Formula  Symmetry  System  Theory  Remark  Result
Tl$_{4}$O$_{3}$  P2$_{1}$/m, monoclinic  electrons  HSE06+SOC  -  S (900 K, doping 1e+18 cm⁻³) -545 μV K⁻¹; S (900 K, doping 1e+19 cm⁻³) -351 μV K⁻¹; S (900 K, doping 1e+20 cm⁻³) -177 μV K⁻¹
Ba2VO2F5  P-1  electrons  r²SCAN+SOC  The electrons are so heavy that they may hop rather than move in bands, which the calculation assumes  S (900 K, doping 1e+18 cm⁻³) -814 μV K⁻¹; S (900 K, doping 1e+19 cm⁻³) -615 μV K⁻¹; S (900 K, doping 1e+20 cm⁻³) -416 μV K⁻¹; S (900 K, doping 1e+21 cm⁻³) -214 μV K⁻¹
SrCF  C2/m, monoclinic  holes  HSE06+SOC  The holes are so heavy that they may hop rather than move in bands, which the calculation assumes  S (900 K, doping 1e+18 cm⁻³) 870 μV K⁻¹; S (900 K, doping 1e+19 cm⁻³) 672 μV K⁻¹; S (900 K, doping 1e+20 cm⁻³) 473 μV K⁻¹; S (900 K, doping 1e+21 cm⁻³) 273 μV K⁻¹
Rb$_{6}$AlSb$_{3}$  P2$_{1}$/m, monoclinic  holes  HSE06+SOC  -  S (900 K, doping 1e+18 cm⁻³) 162 μV K⁻¹; S (900 K, doping 1e+19 cm⁻³) 447 μV K⁻¹; S (900 K, doping 1e+20 cm⁻³) 258 μV K⁻¹; S (900 K, doping 1e+21 cm⁻³) 68 μV K⁻¹
Cu$_{2}$Al$_{2}$Te$_{3}$Se  C2, monoclinic  electrons  r²SCAN+SOC  -  S (900 K, doping 1e+18 cm⁻³) -518 μV K⁻¹; S (900 K, doping 1e+19 cm⁻³) -332 μV K⁻¹; S (900 K, doping 1e+20 cm⁻³) -203 μV K⁻¹; S (900 K, doping 1e+21 cm⁻³) -112 μV K⁻¹
CaZrN$_{2}$  R$\bar{3}$m, rhombohedral  holes  r²SCAN+SOC  The undoped crystal's own electrons and holes change the coefficient by 10 μV/K or more up to 10¹⁸ per cm³ at 900 K, and the second set's often at heavier doping and lower temperature too. Those values hang on the gap, and on giving electrons and holes the same relaxation time. r2SCAN usually makes a gap too narrow. HSE06 gives these bands a gap of 1.38 eV  S (900 K, doping 1e+18 cm⁻³) 221 μV K⁻¹; S (900 K, doping 1e+19 cm⁻³) 436 μV K⁻¹; S (900 K, doping 1e+20 cm⁻³) 256 μV K⁻¹; S (900 K, doping 1e+21 cm⁻³) 126 μV K⁻¹
ordered In$_{0.5}$Ga$_{0.5}$N  I$\bar{4}$2d, tetragonal  holes  HSE06+SOC  -  S (900 K, doping 1e+18 cm⁻³) 764 μV K⁻¹; S (900 K, doping 1e+19 cm⁻³) 566 μV K⁻¹; S (900 K, doping 1e+20 cm⁻³) 369 μV K⁻¹; S (900 K, doping 1e+21 cm⁻³) 183 μV K⁻¹
thallium hexafluoroantimonate (TlSbF$_{6}$)  R$\bar{3}$m, rhombohedral  electrons  r²SCAN+SOC  -  S (900 K, doping 1e+18 cm⁻³) -727 μV K⁻¹; S (900 K, doping 1e+19 cm⁻³) -528 μV K⁻¹; S (900 K, doping 1e+20 cm⁻³) -332 μV K⁻¹; S (900 K, doping 1e+21 cm⁻³) -149 μV K⁻¹
PtP$_{2}$O$_{6}$F$_{2}$  P$\bar{3}$, trigonal  holes  HSE06+SOC  The holes are so heavy that they may hop rather than move in bands, which the calculation assumes  S (900 K, doping 1e+18 cm⁻³) 885 μV K⁻¹; S (900 K, doping 1e+19 cm⁻³) 687 μV K⁻¹; S (900 K, doping 1e+20 cm⁻³) 489 μV K⁻¹; S (900 K, doping 1e+21 cm⁻³) 288 μV K⁻¹
Na2HgPb  F-43m  electrons  HSE06+SOC  -  S (900 K, doping 1e+18 cm⁻³) -65 μV K⁻¹; S (900 K, doping 1e+19 cm⁻³) -66 μV K⁻¹; S (900 K, doping 1e+20 cm⁻³) -70 μV K⁻¹; S (900 K, doping 1e+21 cm⁻³) -81 μV K⁻¹
SrCuScSe$_{2}$S  Cmcm, orthorhombic  electrons  HSE06+SOC  -  S (900 K, doping 1e+18 cm⁻³) -581 μV K⁻¹; S (900 K, doping 1e+19 cm⁻³) -384 μV K⁻¹; S (900 K, doping 1e+20 cm⁻³) -198 μV K⁻¹; S (900 K, doping 1e+21 cm⁻³) -70 μV K⁻¹
barium disilicide (BaSi$_{2}$)  P4$_{3}$32, cubic  holes  r²SCAN+SOC  The undoped crystal's own electrons and holes change the coefficient by 10 μV/K or more up to 10¹⁸ per cm³ at 300 K, up to 10²⁰ at 600 K and up to 10²⁰ at 900 K, and the second set's often at heavier doping and lower temperature too. Those values hang on the gap, and on giving electrons and holes the same relaxation time. r2SCAN usually makes a gap too narrow. HSE06 gives these bands a gap of 0.36 eV  S (900 K, doping 1e+18 cm⁻³) 102 μV K⁻¹; S (900 K, doping 1e+19 cm⁻³) 109 μV K⁻¹; S (900 K, doping 1e+20 cm⁻³) 142 μV K⁻¹; S (900 K, doping 1e+21 cm⁻³) 66 μV K⁻¹
ordered HgSe$_{0.25}$S$_{0.75}$  Pmn2$_{1}$, orthorhombic  electrons  r²SCAN+SOC  The undoped crystal's own electrons and holes change the coefficient by 10 μV/K or more up to 10¹⁸ per cm³ at 300 K, up to 10¹⁹ at 600 K and up to 10¹⁹ at 900 K, and the second set's often at heavier doping and lower temperature too. Those values hang on the overlap, and on giving electrons and holes the same relaxation time. r2SCAN can close a real gap  S (900 K, doping 1e+18 cm⁻³) -60 μV K⁻¹; S (900 K, doping 1e+19 cm⁻³) -75 μV K⁻¹
SrTi(PO$_{4}$)$_{2}$  C2/c, monoclinic  electrons  r²SCAN+SOC  -  S (900 K, doping 1e+18 cm⁻³) -804 μV K⁻¹; S (900 K, doping 1e+19 cm⁻³) -605 μV K⁻¹; S (900 K, doping 1e+20 cm⁻³) -406 μV K⁻¹; S (900 K, doping 1e+21 cm⁻³) -204 μV K⁻¹
Ba2Nb6O15(TeO3)2  C2/m  holes  r²SCAN+SOC  -  S (900 K, doping 1e+18 cm⁻³) 807 μV K⁻¹; S (900 K, doping 1e+19 cm⁻³) 609 μV K⁻¹; S (900 K, doping 1e+20 cm⁻³) 410 μV K⁻¹; S (900 K, doping 1e+21 cm⁻³) 211 μV K⁻¹
Cd$_{2}$OSe  I$\bar{4}$2d, tetragonal  holes  r²SCAN+SOC  The undoped crystal's own electrons and holes change the coefficient by 10 μV/K or more up to 10¹⁸ per cm³ at 300 K, up to 10¹⁹ at 600 K and up to 10²⁰ at 900 K, and the second set's often at heavier doping and lower temperature too. Those values, of which some even have their sign reversed, hang on the gap, and on giving electrons and holes the same relaxation time. r2SCAN usually makes a gap too narrow. HSE06 gives these bands a gap of 0.81 eV  S (900 K, doping 1e+18 cm⁻³) -146 μV K⁻¹; S (900 K, doping 1e+19 cm⁻³) -106 μV K⁻¹; S (900 K, doping 1e+20 cm⁻³) 282 μV K⁻¹; S (900 K, doping 1e+21 cm⁻³) 185 μV K⁻¹
Rb$_{2}$Mg(H$_{2}$P$_{2}$O$_{7}$)$_{2}$·2H$_{2}$O  P$\bar{1}$, triclinic  holes  r²SCAN+SOC  The holes are so heavy that they may hop rather than move in bands, which the calculation assumes  S (900 K, doping 1e+18 cm⁻³) 842 μV K⁻¹; S (900 K, doping 1e+19 cm⁻³) 644 μV K⁻¹; S (900 K, doping 1e+20 cm⁻³) 446 μV K⁻¹; S (900 K, doping 1e+21 cm⁻³) 246 μV K⁻¹
double perovskite LiSr$_{2}$ReO$_{6}$  I4/m, tetragonal  electrons  HSE06+SOC  -  S (900 K, doping 1e+18 cm⁻³) -762 μV K⁻¹; S (900 K, doping 1e+19 cm⁻³) -564 μV K⁻¹; S (900 K, doping 1e+20 cm⁻³) -367 μV K⁻¹; S (900 K, doping 1e+21 cm⁻³) -179 μV K⁻¹
C6H4Cu2N4S2  P21/c  electrons  r²SCAN+SOC  The undoped crystal's own electrons and holes change the coefficient by 10 μV/K or more up to 10¹⁹ per cm³ at 900 K, and the second set's often at heavier doping and lower temperature too. Those values, of which some even have their sign reversed, hang on the gap, and on giving electrons and holes the same relaxation time. r2SCAN usually makes a gap too narrow. HSE06 gives these bands a gap of 2.05 eV; The electrons are so heavy that they may hop rather than move in bands, which the calculation assumes  S (900 K, doping 1e+18 cm⁻³) 268 μV K⁻¹; S (900 K, doping 1e+19 cm⁻³) -446 μV K⁻¹; S (900 K, doping 1e+20 cm⁻³) -370 μV K⁻¹; S (900 K, doping 1e+21 cm⁻³) -165 μV K⁻¹
Hg$_{3}$AsS$_{4}$Cl  P6$_{3}$mc, hexagonal  holes  HSE06+SOC  -  S (900 K, doping 1e+18 cm⁻³) 734 μV K⁻¹; S (900 K, doping 1e+19 cm⁻³) 536 μV K⁻¹; S (900 K, doping 1e+20 cm⁻³) 337 μV K⁻¹; S (900 K, doping 1e+21 cm⁻³) 135 μV K⁻¹
ordered In$_{1.5}$Al$_{0.5}$F$_{3}$  Fmmm, orthorhombic  holes  HSE06+SOC  -  S (900 K, doping 1e+18 cm⁻³) 672 μV K⁻¹; S (900 K, doping 1e+19 cm⁻³) 474 μV K⁻¹; S (900 K, doping 1e+20 cm⁻³) 277 μV K⁻¹; S (900 K, doping 1e+21 cm⁻³) 106 μV K⁻¹
ScGaO$_{3}$  C2/c, monoclinic  electrons  r²SCAN+SOC  -  S (900 K, doping 1e+18 cm⁻³) -592 μV K⁻¹; S (900 K, doping 1e+19 cm⁻³) -396 μV K⁻¹; S (900 K, doping 1e+20 cm⁻³) -217 μV K⁻¹; S (900 K, doping 1e+21 cm⁻³) -109 μV K⁻¹
α-Na2PtO3  C2/c  holes  HSE06+SOC  -  S (900 K, doping 1e+18 cm⁻³) 826 μV K⁻¹; S (900 K, doping 1e+19 cm⁻³) 627 μV K⁻¹; S (900 K, doping 1e+20 cm⁻³) 429 μV K⁻¹; S (900 K, doping 1e+21 cm⁻³) 229 μV K⁻¹
rubidium hexachlorostannate (Rb$_{2}$SnCl$_{6}$)  Fm$\bar{3}$m, cubic  electrons  HSE06+SOC  -  S (900 K, doping 1e+18 cm⁻³) -542 μV K⁻¹; S (900 K, doping 1e+19 cm⁻³) -345 μV K⁻¹; S (900 K, doping 1e+20 cm⁻³) -163 μV K⁻¹
ordered GeTe$_{0.25}$Se$_{0.75}$  Pmn2$_{1}$, orthorhombic  holes  HSE06+SOC  -  S (900 K, doping 1e+18 cm⁻³) 404 μV K⁻¹; S (900 K, doping 1e+19 cm⁻³) 470 μV K⁻¹; S (900 K, doping 1e+20 cm⁻³) 284 μV K⁻¹; S (900 K, doping 1e+21 cm⁻³) 119 μV K⁻¹
ZnSeO$_{3}$·H$_{2}$O  P2$_{1}$/c, monoclinic  electrons  r²SCAN+SOC  -  S (900 K, doping 1e+18 cm⁻³) -825 μV K⁻¹; S (900 K, doping 1e+19 cm⁻³) -627 μV K⁻¹; S (900 K, doping 1e+20 cm⁻³) -428 μV K⁻¹; S (900 K, doping 1e+21 cm⁻³) -229 μV K⁻¹
BaPdS$_{2}$  Cmcm, orthorhombic  holes  HSE06+SOC  -  S (900 K, doping 1e+18 cm⁻³) 682 μV K⁻¹; S (900 K, doping 1e+19 cm⁻³) 551 μV K⁻¹; S (900 K, doping 1e+20 cm⁻³) 353 μV K⁻¹; S (900 K, doping 1e+21 cm⁻³) 156 μV K⁻¹
KY(BH4)4  Cmcm  holes  HSE06+SOC  -  S (900 K, doping 1e+18 cm⁻³) 822 μV K⁻¹; S (900 K, doping 1e+19 cm⁻³) 624 μV K⁻¹; S (900 K, doping 1e+20 cm⁻³) 426 μV K⁻¹; S (900 K, doping 1e+21 cm⁻³) 229 μV K⁻¹
HfFeIrAl  F-43m  electrons  r²SCAN+SOC  The undoped crystal's own electrons and holes change the coefficient by 10 μV/K or more up to 10¹⁹ per cm³ at 600 K and up to 10²⁰ at 900 K, and the second set's often at heavier doping and lower temperature too. Those values, of which some even have their sign reversed, hang on the gap, and on giving electrons and holes the same relaxation time. HSE06 gives these bands a gap of 1.40 eV  S (900 K, doping 1e+18 cm⁻³) 41 μV K⁻¹; S (900 K, doping 1e+19 cm⁻³) -48 μV K⁻¹; S (900 K, doping 1e+20 cm⁻³) -360 μV K⁻¹; S (900 K, doping 1e+21 cm⁻³) -224 μV K⁻¹
CaCuScTe3  P21/m  holes  HSE06+SOC  -  S (900 K, doping 1e+18 cm⁻³) 216 μV K⁻¹; S (900 K, doping 1e+19 cm⁻³) 395 μV K⁻¹; S (900 K, doping 1e+20 cm⁻³) 221 μV K⁻¹; S (900 K, doping 1e+21 cm⁻³) 67 μV K⁻¹
K$_{5}$AuP$_{2}$  P6$_{3}$/mmc, hexagonal  holes  r²SCAN+SOC  The undoped crystal's own electrons and holes change the coefficient by 10 μV/K or more up to 10¹⁸ per cm³ at 600 K and up to 10¹⁹ at 900 K, and the second set's often at heavier doping and lower temperature too. Those values, of which some even have their sign reversed, hang on the gap, and on giving electrons and holes the same relaxation time. r2SCAN usually makes a gap too narrow. HSE06 gives these bands a gap of 1.23 eV  S (900 K, doping 1e+18 cm⁻³) -374 μV K⁻¹; S (900 K, doping 1e+19 cm⁻³) 441 μV K⁻¹; S (900 K, doping 1e+20 cm⁻³) 402 μV K⁻¹; S (900 K, doping 1e+21 cm⁻³) 201 μV K⁻¹
CuAuS4  P2/c  electrons  r²SCAN+SOC  The undoped crystal's own electrons and holes change the coefficient by 10 μV/K or more up to 10¹⁸ per cm³ at 300 K, up to 10¹⁹ at 600 K and up to 10²⁰ at 900 K, and the second set's often at heavier doping and lower temperature too. Those values hang on the gap, and on giving electrons and holes the same relaxation time. r2SCAN usually makes a gap too narrow. HSE06 gives these bands a gap of 0.71 eV  S (900 K, doping 1e+18 cm⁻³) -30 μV K⁻¹; S (900 K, doping 1e+19 cm⁻³) -56 μV K⁻¹; S (900 K, doping 1e+20 cm⁻³) -204 μV K⁻¹; S (900 K, doping 1e+21 cm⁻³) -124 μV K⁻¹